Calculated properties

InGaNAs (R3m), (11-20) surface, 7.4 Å film by PBEsol => electron affinity χ 4.5 eV
MoRu2Al (P4/mmm), (110) surface, 8.4 Å film by vdW-DF3-opt1 => electron work function 5.0 eV
orthorhombic Ir6NbTi5 (#71) by r2SCAN => average volume per atom 15 Å^3/atom
cubic BC4CuN4 (#215), In at the B position, 1 of 4 replaced by evGW0@r2SCAN => computed maximum gap around the Fermi energy 5.475 eV, computed gap between the highest occupied and lowest unoccupied levels 5.475 eV
monoclinic ordered TiNbSi1.25Ge0.75 (#6), Sb at the Si position (site 3 of 5), 1 of 10 replaced by HSE06 => mean density of states in a window of roughly ±0.4 eV centred on E_F 0.384 states/eV per atom
HfZr2PdNiCuAl3 (Pm) by rVV10 => mean density of states in a window of roughly ±0.4 eV centred on E_F 0.632 states/eV per atom
triclinic HfLi4Na4O8Sn (#2) by HSE12 (remark: doubtful: it includes the strain energy of another functional's geometry) => formation energy referenced to the C2/m phases of Na2Li2HfO4 and Na2Li2SnO4 7.118 meV/atom
monoclinic GaInSe3 (#9) by SOGGA => m_h* (harmonic average over directions) 0.305 m₀
FeS4Yb2 thiospinel, neutral Fe vacancy, 28-site supercell by HSE06 (remark: 4f moments left out) => total magnetization of the cell 14 μB, maximum site-projected spin moment 3.878 μB
monoclinic ordered Hf0.5Ti0.5ZrO (#6) by r2SCAN => mass per unit volume 8.173 g/cm^3, average nearest-neighbor distance ⟨d_NN⟩ 2.245 Å, mean bond length at the Hf site for 3-fold coordination 2.267 Å, mean bond length at the Ti site for 3-fold coordination 2.201 Å
orthorhombic AgSn5 (#69), neutral Sn-on-Ag antisite, 24-site supercell, μ_Sn at the Sn-rich limit by PBEsol => energy of formation 0.5 eV
YLF (F4LiY) by optB88-vdW => computed E_g (direct) 8.121 eV; vs expt.: band gap = 10.48 eV
triclinic Cd3Pb4S5Te2 (#1), neutral Cd vacancy (site 3 of 3), 28-site supercell by r2SCAN => computed maximum gap around the Fermi energy 1.041 eV, computed gap between the highest occupied and lowest unoccupied levels 0.000 eV
monoclinic Co5Mn2 (#12) by PBEsol+DMFT => largest local d moment surviving at long times in the paramagnet 0.634 μB, largest instantaneous d-electron local moment 2.133 μB, QP mass enhancement 1.879
tetragonal Cu2NiPt (#139), neutral Ni-on-Cu antisite, 32-site supercell by HSE06 => spin polarization around the Fermi energy -16.26 %, maximum site-projected spin moment 1.221 μB
monoclinic ordered Hg0.5Zn0.5Se (#8) by r2SCAN+rVV10 (remark: doubtful: it includes the strain energy of another functional's geometry) => formation energy per atom -0.5 eV atom⁻¹